First-principles data

[RPBE//r2SCAN+rVV10] H-terminated Si(001)-(2×1) with nonrebonded SB steps, reaction H* + H* → H2(g) (recombinative desorption) at two neighbouring atoms of a step's edge (Ge-H and Ge-H), 4.73 nm² slab cell (remark: not checked against measurements; a state with two lone dangling bonds may have a lower, spin-polarized form): reaction energy, final state = products on the surface before desorption = 1.54 eV
[HSE] alpha-quartz SiO₂, substitutional vanadium on the silicon site, ground-state structure at each charge state q (remark: the supercell may bias an open shell's anisotropy; not checked against measurements): ε(+1/0) − E_VBM at ΔV/V = -1.5% (hydrostatic) = 2.866 eV, ε(+1/0) − E_VBM at ΔV/V = +1.5% (hydrostatic) = 2.827 eV, (+1/0) charge transition level above the VBM at -2% biaxial strain in the (001) plane = 2.925 eV, (+1/0) charge transition level above the VBM at +2% biaxial strain in the (001) plane = 2.753 eV, (+1/0) charge transition level above the VBM at -1% strain under uniaxial stress along [100], most favorable defect orientation = 2.853 eV, (+1/0) charge transition level above the VBM at +1% strain under uniaxial stress along [100], most favorable defect orientation = 2.808 eV